First-principles data

crystal; symmetry; method; shear modulus [GPa]; Young's modulus [GPa]
perovskite-type NbO3Rb; Amm2; r²SCAN; 41; 108
cubic pyrochlore Ge2O7Y2; -; r²SCAN; 124; 312
Ba3Ge2N6Na4; C2/m; r²SCAN; 38; 96
Cu3Dy3Sb4; I-43d; r²SCAN; 56; 138
BeO3Pt; R-3c; r²SCAN; 114; 296
NO5Zr4; P-42m; r²SCAN; 125; 321
As2CuNbSi2Zr; P4/nmm; r²SCAN; 85; 213
HfO8V3; Pc; r2SCAN+U; 90; 233